Computed values

[scalar-relativistic r2SCAN] an isolated pair of neutral S and Mn atoms, lowest electronic state found: HOMO level at 0.2 Å separation = -5.10 eV, HOMO level at 0.25 Å separation = -3.70 eV, HOMO level at 0.3 Å separation = -3.23 eV, HOMO level at 0.35 Å separation = -3.02 eV, HOMO level at 0.4 Å separation = -3.98 eV, HOMO level at 0.45 Å separation = -4.34 eV